Computed values

Calculations on BaCaTe$_2$ (space group P6$_3$/mmc) with r²SCAN+rVV10 shifted to the HSE06 gap yield a RI (long-wavelength limit) of 2.40, a high-frequency dielectric constant ε$_∞$ of 5.76, a refractive index n (λ = 589 nm) of 2.60, a static electronic birefringence of 0.086, a refractive-index anisotropy at 589 nm of 0.157 and a direct absorption edge (α = 1 μm⁻¹) of 2.86 eV. Calculations on Y2RuSi2 (space group C2/m) with DFT (r2SCAN) yield a single-crystal elastic constant C46 of -0.3 GPa. With DFT (r2SCAN), we obtain for Sc2MgAu4Al (space group R-3m) a ρλ figure of merit along the worst transport axis of 13.4 ×10⁻¹⁶ Ω m². Calculations on Y$_2$FeCo$_2$ (space group Immm) with DFT (r2SCAN) yield a ρλ figure of merit along the worst transport axis of 25.3 ×10⁻¹⁶ Ω m². Calculations on TaVRh (space group P4mm) with DFT (r2SCAN) yield a density of states at the Fermi level with spin-orbit coupling of 0.62 per eV per atom and a spin-orbit-corrected cohesive energy E$_{coh}$ of 6.16 eV/atom. Calculations on CrMn$_2$Ni$_9$ (space group P4/mmm) with DFT (r2SCAN) yield a heat of formation of -0.13 eV/atom. With DFT (r2SCAN), we obtain for scandium dihydrogen phosphate (space group R3c) a calculated E$_g$ of 6.15 eV. Calculations on TaMnRh6 (space group P4/mmm) with DFT (r2SCAN) yield a magnetic moment of 0.00 Bohr magnetons per atom. With DFT (r2SCAN), we obtain for Sc$_2$IrAg (space group Fm-3m) a modulus of elasticity in shear of 40.1 GPa, a Young's modulus of 109 GPa, a Poisson ratio of 0.36, a volumetric mass density of 9.02 g cm⁻³, a bulk modulus (K) of 132 GPa and a universal elastic anisotropy index of 0.43. Calculations on CaLaCuTeSe$_2$ (space group Cmcm) with r²SCAN+rVV10 yield an electron mass parallel to the a-axis of 0.41 m_e, a m$_e$* along c of 1.1 m_e and an electron effective mass along b of 1.9 m_e. Calculations on strontium arsenide (space group Pnma) with r²SCAN+rVV10 yield an electron effective mass along b of 0.24 m_e, an electron mass parallel to the a-axis of 0.31 m_e and a m$_e$* along c of 0.33 m_e. With r²SCAN+rVV10, we obtain for C$_9$H$_{12}$ClN (space group P-1) an average partial charge on carbon by Bader partitioning of 0.10 e, an average partial charge on hydrogen by Bader partitioning of 0.10 e, an average partial charge on nitrogen by Bader partitioning of -1.32 e and an average partial charge on chlorine by Bader partitioning of -0.79 e.